Crystal & System & Method & Remark & Result \\
\hline
wurtzite GaN with Sc on 12.5% of the cation sites & stress-free, one quasi-random Ga42Sc6N48 cell, uniform polarization reversal through the layered hexagonal structure & DFT (PBEsol) & not checked against measurements & switching barrier 352.4 meV per formula unit; energy of the reversed state relative to the start, with the dopants left in place 0.6 meV per formula unit \\
polar orthorhombic (Pca21) HfO2 with Ga on 12.5% of the cation sites and Nb on 12.5% of the cation sites & stress-free, one quasi-random Hf24Ga4Nb4O64 cell, uniform polarization reversal through the tetragonal structure & r2SCAN+rVV10 & not checked against measurements; the tetragonal structure is distorted & switching barrier 20.0 meV per formula unit; energy of the reversed state relative to the start, with the dopants left in place -6.6 meV per formula unit; spontaneous polarization (half the charge switched along c) 39.7 μC/cm² \\